Computed values

formula	system	functional	energy relative to the unstrained structure [meV per atom]	σ$_{shear}$ [GPa]
GaAs	[110]–[001] shear strain: +4.5%	PBE+D3	7.745	2.325